Calculated properties

crystal, space group, case, theory, defect formation enthalpy ΔHf [eV]
tetragonal AlV₂O₄, "I4₁/amd, no. 141", "neutral vacant vanadium site (Va_V), 28 atoms per supercell, pure elements as reference", DFT-PBE, 1.37